Task: estimate the HISS+SOC result for CrB-type WB (under uniaxial strain of +1.6% in the [010] direction, other dimensions fixed).
Answer: density of states N(E) averaged over approximately E$_{F}$ ± 0.2 eV 0.330 states/eV per atom, average Fermi velocity 7.555 10⁵ m/s, E$_{strained}$ − E$_{unstrained}$ 4.660 meV atom⁻¹ and applied uniaxial stress (σ > 0 for tension) 9.058 GPa

Task: estimate the WC result for Sc$_{4}$TiCd$_{5}$ [P4/mmm, #123].
Answer: density of states N(E) averaged over approximately E$_{F}$ ± 0.2 eV 1.032 states/eV per atom, degree of spin polarisation around E$_{F}$ 3.14 % and maximum local spin moment 0.785 μ_B

Task: estimate the r2SCAN result for Zr$_{4}$Ti$_{2}$BSb$_{2}$ [Amm2, #38] (+2% equibiaxial strain in (100)).
Answer: density of states N(E) averaged over approximately E$_{F}$ ± 0.2 eV 0.395 states/eV per atom, E$_{strained}$ − E$_{unstrained}$ 10.18 meV atom⁻¹ and average in-plane normal stress (+ tensile, − compressive) 4.127 GPa

Task: estimate the LAK result for BaHfPd$_{2}$Sb$_{2}$ [P$\bar{3}$m1, #164].
Answer: density of states N(E) averaged over approximately E$_{F}$ ± 0.2 eV 0.329 states/eV per atom

Q: What does vdW-DF3-opt1 give for HfCu$_{4}$Zn [F$\bar{4}$3m, #216] (uniaxial [110] strain of -1.5%)?
A: The density of states N(E) averaged over approximately E$_{F}$ ± 0.2 eV is 0.198 states/eV per atom.

Task: estimate the PBEsol result for PdPt$_{4}$ [C2/m, #12] (under uniaxial strain of +1% in the [010] direction, other dimensions fixed).
Answer: density of states N(E) averaged over approximately E$_{F}$ ± 0.2 eV 1.854 states/eV per atom, E$_{strained}$ − E$_{unstrained}$ 1.719 meV atom⁻¹ and applied uniaxial stress (σ > 0 for tension) 3.459 GPa

Task: estimate the BEEF-vdW result for Sc$_{4}$Au$_{3}$Zn [P4/mmm, #123].
Answer: density of states N(E) averaged over approximately E$_{F}$ ± 0.2 eV 0.812 states/eV per atom, modulus of rigidity (Hill average) 37.90 GPa, aggregate Young's modulus Y (VRH) 99.50 GPa, elastic stiffness c11 120.1 GPa, elastic stiffness c12 72.79 GPa and elastic stiffness c13 71.95 GPa

Task: estimate the PBEsol result for Al$_{4}$SbSe$_{3}$ [I4/mmm, #139].
Answer: density of states N(E) averaged over approximately E$_{F}$ ± 0.2 eV 0.353 states/eV per atom

Q: What does WC give for Ti$_{2}$NbRuN$_{4}$ [P$\bar{6}$m2, #187]?
A: The density of states N(E) averaged over approximately E$_{F}$ ± 0.2 eV is 0.491 states/eV per atom.

Task: estimate the PBEsol result for CaMgCo$_{2}$Si$_{2}$ [P$\bar{3}$m1, #164] (6 GPa).
Answer: density of states N(E) averaged over approximately E$_{F}$ ± 0.2 eV 0.662 states/eV per atom, degree of spin polarisation around E$_{F}$ -4.22 % and maximum local spin moment 0.153 μ_B

Q: What does rMS-RPBEl give for ordered Tl$_{2}$Se$_{2.5}$Te$_{0.5}$ [I4/m, #87] (1 GPa)?
A: The density of states N(E) averaged over approximately E$_{F}$ ± 0.2 eV is 0.504 states/eV per atom.

Q: What does r2SCAN give for LaIrSbO$_{6}$ [P312, #149] ((0001) in-plane biaxial strain of -4.5%, no out-of-plane cell relaxation)?
A: The density of states N(E) averaged over approximately E$_{F}$ ± 0.2 eV is 0.518 states/eV per atom, the degree of spin polarisation around E$_{F}$ is -99.06 %, the maximum local spin moment is 0.638 μ_B, the E$_{strained}$ − E$_{unstrained}$ is 78.33 meV atom⁻¹ and the average in-plane normal stress (+ tensile, − compressive) is -21.26 GPa.

Q: What does PBEsol give for Co$_{4}$CuPt$_{3}$ [Cm, #8]?
A: The density of states N(E) averaged over approximately E$_{F}$ ± 0.2 eV is 0.997 states/eV per atom, the degree of spin polarisation around E$_{F}$ is -66.87 % and the maximum local spin moment is 1.816 μ_B.

Task: estimate the PBEsol result for AuAg2Te2 [C2/m].
Answer: density of states N(E) averaged over approximately E$_{F}$ ± 0.2 eV 0.290 states/eV per atom

Q: What does rev-vdW-DF2 give for ZrSeTe [P3m1, #156] (-1.2% equibiaxial strain in (0001))?
A: The density of states N(E) averaged over approximately E$_{F}$ ± 0.2 eV is 0.293 states/eV per atom, the E$_{strained}$ − E$_{unstrained}$ is 2.890 meV atom⁻¹ and the average in-plane normal stress (+ tensile, − compressive) is -1.295 GPa.

Task: estimate the PBEsol result for La2Ir4GeSi3 [P-4m2] (-1.2% biaxial strain in the (001) plane) (remark: doubtful).
Answer: density of states N(E) averaged over approximately E$_{F}$ ± 0.2 eV 0.579 states/eV per atom